## SrTi2B2O7 (R32, #155)
SCAN results
largest spin moment on one atom: 0.917 μB

## MgMn3Se4 (P-4m2)
DFT-HSE06 results
largest spin moment on one atom: 4.385 μB

## EuO (R3m)
DFT-HSE06 results
remark: not the ground state
largest spin moment on one atom: 6.622 μB
lab value: EuO (rock salt, Fm-3m): ordered moment = 6.9 μB (for Eu)

## Bi2CoAlO6 (Pmm2), -2.4% biaxial strain in the (001) plane
SCAN results
remark: not the ground state
largest spin moment on one atom: 2.977 μB

## vanadium(II) chloride (VCl2) (C2/m, #12), ε_biax = -1% in the (001) plane
PBE+D3(BJ) results
largest spin moment on one atom: 2.455 μB
energy relative to the unstrained cell: 1.187 meV/atom
mean in-plane stress, positive in tension: -0.797 GPa

## Cu2CoSiS4 (I-42m, #121)
DFT-r2SCAN results
largest spin moment on one atom: 2.348 μB

## La3Mn5TiO14 (P321, #150)
DFT-r2SCAN results
largest spin moment on one atom: 4.070 μB

## CsKMn2F8 (P4/n)
PBE+U results
largest spin moment on one atom: 3.860 μB

## ScLaBiFeO6 (R3), +0.75% uniaxial strain along [0001]
DFT-PBEsol results
remark: not the ground state
largest spin moment on one atom: 3.668 μB
energy relative to the unstrained cell: 0.259 meV/atom
uniaxial stress, positive in tension: 0.759 GPa

## CsBa2V3O10 (P4/mmm, #123)
DFT-r2SCAN results
largest spin moment on one atom: 0.010 μB

## Nb2V2Ni2C (I-4m2)
DFT-PBE results
largest spin moment on one atom: 0.000 μB

## Mn3SO6 (R3, #146)
LAK results
largest spin moment on one atom: 4.509 μB

## KCrO2F (P21/m, #11)
DFT-r2SCAN results
largest spin moment on one atom: 2.070 μB

## Lu4CoGa6Al6 (Im-3m)
DFT-PBE results
largest spin moment on one atom: 0.000 μB

## EuZnW2O8 (P2/c, #13)
PBE+U results
largest spin moment on one atom: 6.710 μB

## Li4Co3OF8 (Cm, #8), ε_biax = +1% in the (100) plane
WC results
largest spin moment on one atom: 2.674 μB